Calculated properties

With r2SCAN+rVV10, we obtain for an orthorhombic TiAlAs(010) slab (space group Fdd2) (11.1 Å film) a DOS within ~0.2 eV of E_F of 0.620 states/eV per atom.
With DFT (PBEsol), we obtain for a tetragonal ordered PtCd0.5Zn0.5(110) slab (space group P4/mmm) (8.2 Å film) a DOS within ~0.2 eV of E_F of 0.359 states/eV per atom.
With DFT (PBE), we obtain for a (0001)-oriented film of titanium (about 12 Å thick, with Nb for the outermost Ti) a DOS within ~0.2 eV of E_F of 1.009 states/eV per atom.
Calculations on the (010) surface of MnPd4Zn (space group P21/m) (8.3 Å film) with DFT-LDA (remark: not the ground state) yield a DOS within ~0.2 eV of E_F of 0.356 states/eV per atom and a highest spin magnetic moment among all atomic sites of 4.313 μ_B.
With DFT (PBE), we obtain for monoclinic ordered Zr0.5Ti0.5Si (space group P21/m) a DOS within ~0.2 eV of E_F of 0.284 states/eV per atom.
With optB88-vdW, we obtain for a (110)-oriented film of YPtCd (about 8 Å thick) a DOS within ~0.2 eV of E_F of 0.632 states/eV per atom.
With DFT (PBEsol), we obtain for the (10-10) surface of ZrN (space group P63/mmc) (5.5 Å film) (remark: doubtful) a DOS within ~0.2 eV of E_F of 0.422 states/eV per atom.
Calculations on a 2D sheet of monoclinic Hf3VSe8 (space group C2/m) (1 layer) with PBE+rVV10L (remark: doubtful) yield a DOS within ~0.2 eV of E_F of 0.492 states/eV per atom.
With DFT (PBEsol), we obtain for a tetragonal ordered Zr0.5Ti0.5S(110) slab (space group P4mm) (7.4 Å film) a DOS within ~0.2 eV of E_F of 0.750 states/eV per atom.
With rev-vdW-DF2, we obtain for trigonal B2CTe (space group P3m1) a DOS within ~0.2 eV of E_F of 0.253 states/eV per atom and a mean magnitude of the group velocity on the Fermi surface of 6.123 10⁵ m/s.
With rSCAN, we obtain for tetragonal cupric oxide (space group P42/mmc) a DOS within ~0.2 eV of E_F of 0.551 states/eV per atom and a mean magnitude of the group velocity on the Fermi surface of 2.974 10⁵ m/s.
With DFT (PBEsol), we obtain for a tetragonal WMo2(110) slab (space group I4/mmm) (11.1 Å film) a DOS within ~0.2 eV of E_F of 0.751 states/eV per atom.